Computed values

Rh7Ni2 (space group P-31m); HSE06; density of states within about 0.2 eV of the Fermi level: 0.681 states/eV per atom; spin polarisation near the Fermi level: 8.93 %; largest spin moment on one atom: 1.351 μB
Ti2CoGa(110) (space group #123), thickness t = 5.9 Å; v2-sregTM; density of states within about 0.2 eV of the Fermi level: 0.816 states/eV per atom
CaAuBi2(100) (space group #129), thickness t = 11.7 Å; HISS; density of states within about 0.2 eV of the Fermi level: 0.359 states/eV per atom
Sr6Rh2Ag (space group #162); r²SCAN+SOC; density of states within about 0.2 eV of the Fermi level: 0.557 states/eV per atom
Mn4FeNi5 (space group #123); HSE06; density of states within about 0.2 eV of the Fermi level: 0.138 states/eV per atom; spin polarisation near the Fermi level: 74.81 %; largest spin moment on one atom: 4.044 μB
CaRh2Al2(100) (space group #127), thickness t = 7.4 Å; WC; density of states within about 0.2 eV of the Fermi level: 0.457 states/eV per atom
Pd3Cu, (0001)-oriented film, approx. thickness 9 Å, Au instead of the outermost Cu; HSE06; density of states within about 0.2 eV of the Fermi level: 0.760 states/eV per atom
BaZn2Sb2 (space group P4/nmm), (100) surface, 12.6 Å film; r²SCAN+SOC (remark: doubtful); density of states within about 0.2 eV of the Fermi level: 0.336 states/eV per atom
Y2Pt2Bi(100) (space group #127), thickness t = 15.8 Å; r2SCAN (remark: doubtful); density of states within about 0.2 eV of the Fermi level: 0.405 states/eV per atom
PdZrMoSe6 (space group #8), 2D slab, thickness 1 layer; r2SCAN; density of states within about 0.2 eV of the Fermi level: 0.290 states/eV per atom
Ni3Ge (space group #139); r2SCAN; density of states within about 0.2 eV of the Fermi level: 0.644 states/eV per atom; mean Fermi velocity: 3.782 10⁵ m/s
Ni3Te2Se4(110) (space group #12), thickness t = 7.2 Å; r²SCAN+rVV10; density of states within about 0.2 eV of the Fermi level: 0.587 states/eV per atom